First-principles data

formula, symmetry, system, theory, remark, result
anti-Th3P4-type Sb3Y4, -, "point defect In_{Sb}, 1 in every 12 substituted", OFR2, -, density of states within about 0.4 eV of the Fermi energy 0.887 states/eV per atom
ordered GaP0.5Sb0.5, I-42d, -, r2SCAN+D3(BJ), -, cell volume per atom 24 Å³ per atom
CrPd6V, P4/mmm, "point defect C_{i} (q = 0), 32-atom supercell, referenced to the pure elements", r2SCAN, doubtful: it includes the strain energy of another functional's geometry, defect formation enthalpy ΔH_f 1.5 eV
Al2AsIn2P3, Cm, "point defect V_{Al} (q = 0) (next to 4 P), 32-atom supercell, referenced to the pure elements", r2SCAN, -, defect formation enthalpy ΔH_f 5.3 eV